First-principles data

Pt5IrGe2Si [Amm2]; SevenNet-0 (machine-learned potential) (remark: doubtful: it relaxed to a cell whose proportions differ from the given one's by over 8%); G_Hill: 17.83 GPa; polycrystalline Young's modulus (Hill): 51.65 GPa; νH: 0.448; longitudinal sound velocity vl (polycrystalline): 3.476 km/s; polycrystalline transverse sound velocity: 1.064 km/s; Debye temperature from elastic constants: 144.1 K
VOsSb [F-43m]; PET-OMat-S (machine-learned potential); G_Hill: 24.98 GPa; polycrystalline Young's modulus (Hill): 70.79 GPa; elastic tensor component C11: 190.2 GPa; elastic tensor component C12: 118.5 GPa; elastic tensor component C44: 19.54 GPa; νH: 0.417
MnAg8 [I4/mmm]; SevenNet-l3i5 (machine-learned potential) (remark: not the ground state); G_Hill: 22.80 GPa; polycrystalline Young's modulus (Hill): 63.55 GPa; elastic tensor component C11: 139.0 GPa; elastic tensor component C12: 69.90 GPa; elastic tensor component C13: 89.78 GPa; elastic tensor component C33: 117.8 GPa
Hf2GeN [P6_3/mmc]; PET-OMat-S (machine-learned potential); G_Hill: 81.31 GPa; polycrystalline Young's modulus (Hill): 209.3 GPa; elastic tensor component C11: 246.0 GPa; elastic tensor component C12: 120.0 GPa; elastic tensor component C13: 120.0 GPa; elastic tensor component C33: 263.0 GPa
In5AlP6 [P3m1]; PET-OMAD-S (machine-learned potential); G_Hill: 31.22 GPa; polycrystalline Young's modulus (Hill): 80.95 GPa; elastic tensor component C11: 109.7 GPa; elastic tensor component C12: 48.17 GPa; elastic tensor component C13: 38.51 GPa; elastic tensor component C33: 126.9 GPa
HfV3B8 [P6/mmm]; PET-OMat-S (machine-learned potential); G_Hill: 230.1 GPa; polycrystalline Young's modulus (Hill): 533.2 GPa; elastic tensor component C11: 626.0 GPa; elastic tensor component C12: 100.6 GPa; elastic tensor component C13: 115.1 GPa; elastic tensor component C33: 451.9 GPa
Sc3InS6 [R3]; MACE-MPA-0 (machine-learned potential); G_Hill: 29.91 GPa; polycrystalline Young's modulus (Hill): 79.35 GPa; elastic tensor component C11: 114.5 GPa; elastic tensor component C12: 60.84 GPa; elastic tensor component C13: 53.93 GPa; elastic tensor component C33: 120.2 GPa
NbMo4Pt2Al [P-4m2]; MACE-MPA-0 (machine-learned potential); G_Hill: 77.34 GPa; polycrystalline Young's modulus (Hill): 213.4 GPa; elastic tensor component C11: 438.0 GPa; elastic tensor component C12: 219.9 GPa; elastic tensor component C13: 211.4 GPa; elastic tensor component C33: 508.6 GPa